Simulation summary

r2SCAN meta-GGA predicts that AgCsTe₂ in P4/nmm, No. 129 has an E_f of -0.61 eV/atom. GGA-PBE predicts that CuMn₂O₄ in Fd-3m, No. 227 has a max. atomic moment of 2.13 μ_B, a saturation magnetization of 0.83 T, a magnitude of the spin polarization at the Fermi level of 91 % and a min(E_non-FM) − E_FM of 22 meV per magnetic atom. r2SCAN meta-GGA predicts that Gd₂MgNi₂ in P4/mbm, No. 127 has a shear modulus of 26 GPa and an E-modulus of 70 GPa. r²SCAN+rVV10 predicts that BaCuLuSe₃ in Cmcm, No. 63 has a crystal density of 6.86 g/cc, an energy relative to the most stable decomposition products of -57 meV atom⁻¹ and an atomisation energy per atom of 4.99 eV/atom. HSE06+D3 predicts that F₂I₂PbSr in P4/nmm, No. 129 has a computed minimum vertical gap between the valence and conduction bands of 3.06 eV, a crystal density of 6.43 g/cc and an energy relative to the most stable decomposition products of 93 meV atom⁻¹. r2SCAN meta-GGA gives As₂MgMn₂ in P-3m1, No. 164 a V/N of 19.5 Å³ per atom. HSE06 hybrid DFT gives GaO₂Tl in Cmce, No. 64 a computed E_gap of 3.24 eV. GGA-PBE predicts that HfRuTe in F-43m, No. 216 has an E_f of -0.60 eV/atom. HSE06 hybrid DFT gives K2Pt3S4 in R-3m an E_f of -0.86 eV/atom. r2SCAN meta-GGA gives Cs2CuB2O5 in Cc a net spin moment of 0.00 μB per atom. r²SCAN+U predicts that V3O4 in I41md has a crystal density of 4.77 g/cc and an energy relative to the most stable decomposition products of -9 meV atom⁻¹. r2SCAN meta-GGA gives BaCo₂S₄ in I4/m, No. 87 a V/N of 21.7 Å³ per atom.